Computed values

Compound & Space group & Method & Absorption length at 30.4 nm (TDDFT) [nm] & Absorption length at 58.4 nm (TDDFT) [nm] & 30.4 nm reflectivity calculated with time-dependent DFT [%] & 58.4 nm reflectivity calculated with time-dependent DFT [%] \\
\hline
V₃B₄ & Immm, No. 71 & r²SCAN & 23.6 & 6.6 & 0.31 & 35.8 \\